{"formula": "In2GaAlN4 (indium gallium aluminum nitride)", "sg": "P3m1, #156", "case": "+1.6% biaxial strain in the (0001) plane", "xc": "GGA-PBEsol", "strain component in the direction normal to (0001) [%]": -0.975}
{"formula": "CaCd2As2 (calcium cadmium arsenide)", "sg": "P-3m1, #164", "case": "-1.5% biaxial strain in the (0001) plane", "xc": "GGA-PBE", "strain component in the direction normal to (0001) [%]": 1.041}
{"formula": "In3Al2As5 (indium aluminum arsenide)", "sg": "R3m, #160", "case": "-1% biaxial strain in the (0001) plane", "xc": "r²SCAN", "strain component in the direction normal to (0001) [%]": 0.557}
{"formula": "magnesite (magnesium carbonate)", "case": "+1% biaxial strain in the (0001) plane", "xc": "GGA-PBE", "strain component in the direction normal to (0001) [%]": -0.724}
{"formula": "15R-zinc sulfide", "sg": "R3m, #160", "case": "-3% biaxial strain in the (0001) plane", "xc": "GGA-PBE", "strain component in the direction normal to (0001) [%]": 1.837}
{"formula": "Ru9Rh", "sg": "P-6m2", "case": "+2.4% biaxial strain in the (0001) plane", "xc": "r²SCAN", "strain component in the direction normal to (0001) [%]": -1.347}
{"formula": "RuPdSi4 (ruthenium palladium silicide)", "sg": "R-3m, #166", "case": "-1% biaxial strain in the (0001) plane", "xc": "GGA-PBE", "strain component in the direction normal to (0001) [%]": 1.098}
{"formula": "LaPt3Ga2 intermetallic", "sg": "P6/mmm, #191", "case": "+3% biaxial strain in the (0001) plane", "xc": "r²SCAN", "strain component in the direction normal to (0001) [%]": -2.101}
{"formula": "Tl2As2SnS6", "sg": "P-3", "case": "-1.2% biaxial strain in the (0001) plane", "xc": "r²SCAN", "strain component in the direction normal to (0001) [%]": 0.989}
{"formula": "SrAg2ZrSn2 intermetallic", "sg": "R3m, #160", "case": "+0.8% biaxial strain in the (0001) plane", "xc": "GGA-PBEsol", "strain component in the direction normal to (0001) [%]": -0.899}
{"formula": "AlBNP", "sg": "P-6m2, #187", "case": "+1% biaxial strain in the (0001) plane", "xc": "PBE+D3(BJ)", "strain component in the direction normal to (0001) [%]": -0.023}
{"formula": "Li3N", "sg": "P6/mmm", "case": "-1% biaxial strain in the (0001) plane", "xc": "GGA-PBEsol", "strain component in the direction normal to (0001) [%]": 0.095}
{"formula": "hexagonal NiSe", "sg": "P63/mmc", "case": "+2% biaxial strain in the (0001) plane", "xc": "GGA-PBEsol", "strain component in the direction normal to (0001) [%]": -1.893}
{"formula": "ZrSi2N4", "sg": "R3m", "case": "+3.6% biaxial strain in the (0001) plane", "xc": "GGA-PBEsol", "remark": "doubtful", "strain component in the direction normal to (0001) [%]": -6.152}
{"formula": "In2CTe", "sg": "R3m, #160", "case": "+1% biaxial strain in the (0001) plane", "xc": "GGA-PBEsol", "strain component in the direction normal to (0001) [%]": -0.487}
{"formula": "NiCoO2 (nickel cobalt oxide)", "sg": "R-3m, #166", "case": "+2.25% biaxial strain in the (0001) plane", "xc": "GGA-PBEsol", "strain component in the direction normal to (0001) [%]": -1.262}